First-principles data

With HSE, we obtain for Li2HfBr2I4 (No. 12) a mean distance from the Li site to its 5 nearest neighbours of 2.954 Å.
Calculations on SrLi2GeS2Se2 (No. 5) with r²SCAN yield a mean distance from the Li site to its 5 nearest neighbours of 2.784 Å.